Simulation summary

When Ni₂BaSi [R3m] is calculated with MACE-MPA-0 (machine-learned potential), the formation energy is -0.36 eV/atom. When Mg₃Ni [Pm-3m] is calculated with PET-OMat-S (machine-learned potential), the formation energy is 0.01 eV/atom. We ran LDA on InSb₃STe₅ [Cm] (remark: doubtful: it includes the strain energy of another functional's geometry) and found that its formation energy is -0.16 eV/atom. In the lab, BeO (wurtzite, P63mc) shows a band gap of 10.5 eV (approximate value). We ran r²SCAN0 on B1 BeO and found that its calculated band gap is 11.92 eV.